We ran LDA on the neutral strontium vacancy (V_Sr) in Ca2F6Sr (I4/mmm, No. 139) (simulation box of 36 atoms) and found that its net spin moment of the cell is 2 μB and its largest spin moment on one atom is 0.194 μB.

When carbon at the nitrogen position (C_N) (site 2 of 3) in Al7N8Y (Cmmm, No. 65) (12.5% C substitution) is calculated with SCAN (remark: doubtful: the moment doesn't fit the electron count, so bands are partly filled on this k-mesh), the net spin moment of the cell is 0.898 μB and the largest spin moment on one atom is 0.259 μB.

When Y substituting for Zr in HfZrO4 (Pban) (1 in 4) is calculated with PBEsol, the net spin moment of the cell is 0.972 μB and the largest spin moment on one atom is 0.082 μB.

When the neutral silicon vacancy (V_Si) (site 2 of 3) in GeN8Si3Zn4 (P1, No. 1) (simulation box of 32 atoms) is calculated with PBEsol (remark: doubtful: the moment doesn't fit the electron count, so bands are partly filled on this k-mesh), the net spin moment of the cell is 2.803 μB and the largest spin moment on one atom is 0.478 μB.

When a neutral As vacancy (next to 2 Ga and 2 In) in InGa2AlAs4 (P-4m2) (64-atom cell) is calculated with r2SCAN+D3(BJ), the net spin moment of the cell is 1 μB and the largest spin moment on one atom is 0.083 μB.

When gallium at the silicon position (Ga_Si) in CrSiTe3 (R-3, No. 148) (substituted fraction x = 1/6) is calculated with r²SCAN (remark: doubtful: the moment doesn't fit the electron count, so bands are partly filled on this k-mesh), the net spin moment of the cell is 17.88 μB and the largest spin moment on one atom is 3.293 μB.

When mercury at the aluminum position (Hg_Al) in AgAlO2 (P63/mmc, No. 194) (biaxial ε∥ = +1% on (0001), 25% Hg) is calculated with PBEsol (remark: doubtful: the moment doesn't fit the electron count, so bands are partly filled on this k-mesh), the net spin moment of the cell is 0.580 μB and the largest spin moment on one atom is 0.204 μB.

We ran LDA on the neutral sulfur vacancy (V_S) (next to 2 Hf and 1 Ti) in HfS8Ti2Zr (P2/m, No. 10) (simulation box of 24 atoms) (remark: doubtful: the moment doesn't fit the electron count, so bands are partly filled on this k-mesh) and found that its net spin moment of the cell is 0.656 μB and its largest spin moment on one atom is 0.160 μB.

When iron at the silicon position (Fe_Si) (site 1 of 2) in HfO4Si (P21, No. 4) (substituted fraction x = 1/4) is calculated with PBEsol, the net spin moment of the cell is 4 μB and the largest spin moment on one atom is 2.673 μB.

When aluminum at the silicon position (Al_Si) in O4SiTi (F-43m, No. 216) (25% Al substitution) is calculated with r²SCAN, the net spin moment of the cell is 1 μB and the largest spin moment on one atom is 0.100 μB.

When Cl substituting for O in CsBe2BO3F2 (R32) (1 in 12) is calculated with r2SCAN+D3(BJ), the net spin moment of the cell is 1 μB and the largest spin moment on one atom is 0.141 μB.

We ran HSE06+D3(BJ)-ATM on fluorine at the oxygen position (F_O) in rutile O2V (12.5% F substitution) and found that its net spin moment of the cell is 5 μB and its largest spin moment on one atom is 1.122 μB.